First-principles data

Within r2SCAN meta-GGA, Li5TaO5 (#12) is found to have a phonon thermal conductivity κph in the direction where it is highest, from the Boltzmann equation with r2SCAN at 300 K of 7.82 W/mK. LaGeSbO6 (P312) was studied in r2SCAN meta-GGA, where its phonon thermal conductivity κph in the direction where it is highest, from the Boltzmann equation with r2SCAN at 300 K equals 10.05 W/mK. RbBiTe2 (#166) was studied in r²SCAN+rVV10, where its phonon thermal conductivity κph in the direction where it is highest, from the Boltzmann equation with r2SCAN at 300 K equals 1.71 W/mK. rock-salt SrTe (#225) was studied in r2SCAN meta-GGA, where its phonon thermal conductivity κph in the direction where it is highest, from the Boltzmann equation with r2SCAN at 300 K equals 9.95 W/mK. Mg2PN3 (Cmc21) was studied in r2SCAN meta-GGA, where its phonon thermal conductivity κph in the direction where it is highest, from the Boltzmann equation with r2SCAN at 300 K equals 31.98 W/mK. Within r2SCAN meta-GGA, BiSbO5 (#19) is found to have a phonon thermal conductivity κph in the direction where it is highest, from the Boltzmann equation with r2SCAN at 300 K of 2.59 W/mK. Within r2SCAN meta-GGA, BiScO3 (#15) is found to have a phonon thermal conductivity κph in the direction where it is highest, from the Boltzmann equation with r2SCAN at 300 K of 2.90 W/mK. delafossite-type NdCuO2 was studied in r2SCAN meta-GGA, where its phonon thermal conductivity κph in the direction where it is highest, from the Boltzmann equation with r2SCAN at 300 K equals 7.16 W/mK. Within r2SCAN meta-GGA, Mg4Se3S (#160) is found to have a phonon thermal conductivity κph in the direction where it is highest, from the Boltzmann equation with r2SCAN at 300 K of 19.09 W/mK. Cu2BeSnS4 (I-42m) was studied in r²SCAN+rVV10, where its phonon thermal conductivity κph in the direction where it is highest, from the Boltzmann equation with r2SCAN at 300 K equals 8.04 W/mK. Within r²SCAN+rVV10, rhombohedral Al4C3 is found to have a phonon thermal conductivity κph in the direction where it is highest, from the Boltzmann equation with r2SCAN at 300 K of 29.52 W/mK. Mg2ZnAs2 (P3m1) was studied in r²SCAN+rVV10, where its phonon thermal conductivity κph in the direction where it is highest, from the Boltzmann equation with r2SCAN at 300 K equals 2.38 W/mK.